Computed values

compound & symmetry & method & result \\
\hline
rhombohedral perovskite cesium germanium triiodide & - & r²SCAN+rVV10 & effective mass of holes in the a–b plane 0.15 mₑ; hole effective mass along the c axis 0.098 mₑ \\
ordered Cs0.5Rb0.125K0.375F & R-3m & DFT (r2SCAN) & effective mass of holes in the a–b plane 5.0 mₑ; hole effective mass along the c axis 5.2 mₑ \\
Na2ZrSb2Se6 & C2/m & r²SCAN+rVV10 & hole mass along the b-axis 0.14 mₑ; valence-band hole effective mass at an angle of 7° to a 0.32 mₑ; effective mass of holes at 7° to the ab-plane normal 2.1 mₑ \\
thallium nitrite & P3_121 & DFT (r2SCAN) & effective mass of holes in the a–b plane 3.5 mₑ; hole effective mass along the c axis 2.1 mₑ \\
Tl3Tm2YS6 & C2/m & r²SCAN+rVV10 & hole effective mass m_h* normal to the (001) plane 0.19 mₑ; hole mass along the b-axis 0.64 mₑ; m*_h,a 0.64 mₑ \\
Ca9Ga10Nb2Si6O42 & P1 & DFT (r2SCAN) & hole mass m_h at 10 degrees from [111] 41 mₑ \\
Ca2AlTiO5 & Cc & r²SCAN+U & hole effective mass along the c axis 4.6 mₑ; hole mass along the b-axis 7.4 mₑ \\
ordered Sr0.5Ca1.5Sn & Pmc2_1 & DFT (r2SCAN) & hole effective mass along the c axis 0.20 mₑ; hole mass along the b-axis 1.6 mₑ; m*_h,a 2.0 mₑ \\
ordered Mg0.125Cd0.875O & P3m1 & DFT (r2SCAN) & effective mass of holes in the a–b plane 1.6 mₑ; hole effective mass along the c axis 3.5 mₑ \\
RbNbOBr4 & C2 & r²SCAN+rVV10 & valence-band hole effective mass at an angle of 11° to a 3.4 mₑ; effective mass of holes at 11° to the ab-plane normal 4.1 mₑ; hole mass along the b-axis 6.8 mₑ \\
potassium tetraselenoantimonate & R3c & r²SCAN+rVV10 & effective mass of holes in the a–b plane 1.8 mₑ; hole effective mass along the c axis 1.4 mₑ \\
AgFeF5 & C2/c & r²SCAN+U & hole mass along the b-axis 1.2 mₑ; valence-band hole effective mass at an angle of 17° to a 2.5 mₑ; effective mass of holes at 17° to the ab-plane normal 8.3 mₑ \\
SrWO4 & P4/nbm & DFT (r2SCAN) & effective mass of holes in the a–b plane 2.7 mₑ; hole effective mass along the c axis 14 mₑ \\
C24H16Cl4I2N4O4Ru2 & P-1 & r²SCAN+rVV10 & hole mass m_h at 14 degrees from [11−1] 7.4 mₑ; hole mass m_h at 17 degrees from [1−1−1] 26 mₑ \\
Ga2SbSe4 & P4/nnc & r²SCAN+rVV10 & effective mass of holes in the a–b plane 1.5 mₑ; hole effective mass along the c axis 5.2 mₑ \\
MgGaVO4 & Imma & r²SCAN+U & hole effective mass along the c axis 3.6 mₑ; m*_h,a 7.2 mₑ; hole mass along the b-axis 10 mₑ \\
CsRbCuAs & Ama2 & r²SCAN+rVV10 & hole effective mass along the c axis 1.7 mₑ; m*_h,a 2.6 mₑ; hole mass along the b-axis 4.9 mₑ \\
Rb2SbOF5 & I4mm & DFT (r2SCAN) & effective mass of holes in the a–b plane 4.5 mₑ \\
NiMn2(PO4)3 & C2 & r²SCAN+U & hole effective mass along the c axis 1.6 mₑ; hole mass along the b-axis 2.2 mₑ \\
Pb3CuGe5O14 & C2/c & DFT (r2SCAN) & hole mass along the b-axis 5.9 mₑ; effective mass of holes at 7° to the c-axis 7.1 mₑ \\
C18H8N4O2 & C2/m & r²SCAN+rVV10 & hole mass m_h at 15 degrees from [101] 0.92 mₑ; hole mass along the b-axis 4.0 mₑ; effective mass of holes at 32° to the c-axis 22 mₑ \\
Li2PrIrH8 & P-3m1 & DFT (r2SCAN) & effective mass of holes in the a–b plane 0.24 mₑ; hole effective mass along the c axis 6.5 mₑ \\
Tl3Sm2DyS6 & C2/m & r²SCAN+rVV10 & hole effective mass m_h* normal to the (001) plane 0.21 mₑ; m*_h,a 0.55 mₑ; hole mass along the b-axis 0.55 mₑ \\
NpHO & R-3m & DFT (r2SCAN) & effective mass of holes in the a–b plane 7.0 mₑ; hole effective mass along the c axis 3.5 mₑ \\
C6H6NO6P & P2_1 & r²SCAN+rVV10 & hole mass along the b-axis 0.75 mₑ \\
Ba4WN4Cl2 & P2_1/m & r²SCAN+rVV10 & m*_h,a 1.2 mₑ; hole mass along the b-axis 4.4 mₑ \\
V4O3F9 & P1 & r²SCAN+U & hole mass m_h at 15° off the b-axis 2.8 mₑ; hole effective mass m_h* at 16° from the (100) normal 3.6 mₑ \\
Rb2Au2P2S6 & C2/m & r²SCAN+rVV10 & hole mass along the b-axis 0.64 mₑ; effective mass of holes at 4° to the ab-plane normal 1.9 mₑ; valence-band hole effective mass at an angle of 4° to a 3.4 mₑ \\
C16H12N8PdPtS4 & C2/m & r²SCAN+rVV10 & m*_h,a 2.4 mₑ; hole mass along the b-axis 25 mₑ; hole effective mass m_h* normal to the (001) plane 35 mₑ \\
Fr2AgCl5 & I4mm & r²SCAN+rVV10 & effective mass of holes in the a–b plane 3.2 mₑ; hole effective mass along the c axis 1.4 mₑ \\
Y2O3 & P21/m & DFT (r2SCAN) & valence-band hole effective mass at an angle of 3° to a 3.0 mₑ; hole mass along the b-axis 3.9 mₑ; effective mass of holes at 3° to the ab-plane normal 46 mₑ \\
Na2PdRh2Se6 & C2/m & DFT (r2SCAN) & valence-band hole effective mass at an angle of 14° to a 0.68 mₑ; hole mass along the b-axis 2.0 mₑ; effective mass of holes at 14° to the ab-plane normal 3.5 mₑ \\